DFT results

YbNi4As2 (P42/mnm), (001) surface, 5.5 Å film
functional: r2SCAN+rVV10
DOS near E_F (about ±0.2 eV): 1.270 states/eV per atom

Rh-Zn compound Rh2Zn (I4/mmm), point defect In(Zn), sublattice concentration 1/9
functional: DFT (LDA)
DOS near E_F (about ±0.4 eV): 1.146 states/eV per atom

Cd6SSe5 (P31m)
functional: DFT-r2SCAN
cell volume per atom: 28.3 Å³ per atom

V-Fe compound V7Fe6 (R-3m)
functional: DFT-PBEsol
bulk modulus B: 232 GPa

molybdenum tungsten osmium telluride Mo3WOs2Te8 (P1)
functional: mBEEF
remark: doubtful: it includes the strain energy of another functional's geometry
ΔE_mix vs. P-1 Mo2OsTe4 and P-1 W2OsTe4: -2.031 meV atom⁻¹

La-Y-Ag-Al compound LaYAgAl (F-43m), (110) facet, 10.4-Å-thick slab
functional: DFT-HSE06
remark: doubtful: it includes the strain energy of another functional's geometry
E_surf: 0.96 J m-2

Ti-Ru-Pd compound Ti3RuPd4 (P4/mmm), point defect Pt(Pd) (next to 8 Pd, 1 Ru and 5 Ti), sublattice concentration 1/16
functional: PET-OMAD-S (machine-learned potential)
substitution energy: -0.44 eV

La-Ir-Al compound LaIrAl3, (100)-oriented film, ca. 9 Å thick
functional: HISS+SOC
calculated energy band gap: 0.00 eV

TaMoRuCo4Rh (Amm2)
functional: SOGGA
ΔH_f: -0.21 eV/atom

Ge3Si (Pmma), Al substituting for Ge (site 3 of 3), 1 in 24
functional: MACE-MPA-0 (machine-learned potential)
substitution energy: 0.31 eV

NaPSe3 (P-1), neutral Se vacancy (site 2 of 3), 30-atom cell
functional: DFT-HSE06
calculated largest spacing between adjacent energy levels near the Fermi level: 1.861 eV
calculated energy gap between occupied and unoccupied states: 1.861 eV

Ni-Cu-Al compound NiCu2Al2 (Cm), (010) facet, 7.1-Å-thick slab
functional: optB86b-vdW
remark: doubtful: it includes the strain energy of another functional's geometry
E_surf: 1.92 J m-2

GaSF (Pnnm), sheet, 4 layers
functional: rVV10
E_vac − E_VBM: 8.35 eV

cesium niobium chloride CsNbCl6 (R-3m), point defect Ti(Nb), sublattice concentration 1/4
functional: mBEEF
calculated largest spacing between adjacent energy levels near the Fermi level: 2.325 eV
calculated energy gap between occupied and unoccupied states: 0.000 eV

CaF2 (Pnma), Ce substituting for Ca, 1 in 8
functional: RS-DDH
remark: doubtful: the step to a band edge, which was taken from another method's bands, may not hold here
calculated largest spacing between adjacent energy levels near the Fermi level: 8.031 eV
observed: undoped CaF2 (Fm-3m): band gap 12.0 eV (298 K)

Sr-La-Ga compound SrLaGa2 (P-1), neutral point defect Sr(i), 32-atom host supercell
functional: vdW-DF-cx
DOS near E_F (about ±0.4 eV): 0.766 states/eV per atom